How well do first-principles methods describe HoCo12B6 (R-3m)?

### Lattice constant c
| source | value | notes |
|---|---|---|
| DFT (PBE) | 7.39 Å | calculated |
| lab | 7.439 Å | SrNi12B6 type, 298 K |
| lab | 7.454 Å | SrNi12B6 type, 298 K |

### Lattice constant a
| source | value | notes |
|---|---|---|
| DFT (PBE) | 9.374 Å | calculated |
| lab | 9.451 Å | SrNi12B6 type, 298 K |
| lab | 9.449 Å | SrNi12B6 type, 298 K |